Simulation summary

## Si(110) surface with all other sites capped by H, band of the umbrella of SiH3 bonded to Si (one mode per cell) at the reacting site before the step Si2H5* → SiH* + SiH4(g) (at two bonded surface atoms (Si-Si2H5 and Si-H)), 1.3 nm² surface cell
DFT (PBEsol) results
ν̃_harm: 813 cm⁻¹

## OH-terminated α-cristobalite SiO₂(101) with 4.9 single Si-OH groups per nm², band of the Si-O stretch of O bonded to two Si (mixed with the O-Si stretch of SiH3 bonded to O; one mode per cell) at the reacting site after the step O-H* + SiH3(NiPr2) → O-SiH3* + HNiPr2, 1.6 nm² surface cell
DFT (PBEsol) results
remark: such values missed their lab check in r2SCAN+rVV10; the product may have lower forms
ν̃_harm: 1143 cm⁻¹

## monoclinic hafnia, S at the O position adjacent to In at the Hf position, charge +3, at a 4-fold site of O, C1 symmetry, local vibrational mode: the highest of 2, mainly a stretch of O-S
PBEsol at r2SCAN's lattice results
remark: its lab check passed, but had no case like this; may lie within the host's longitudinal optical band
ν_harm: 841 cm⁻¹

## β-Si₃N₄(0001) with 6.0 NH₂/nm² and 6.0 NH/nm², band of the bend of NH bonded to two Si (the lower in wavenumber of 2 such; one mode per cell) at the reacting site after the step N-H* + MoF6 → N-MoF5* + HF, 1.5 nm² surface cell
DFT (PBEsol) results
remark: such values missed their lab check in r2SCAN+rVV10; the product may have lower forms
ν̃_harm: 725 cm⁻¹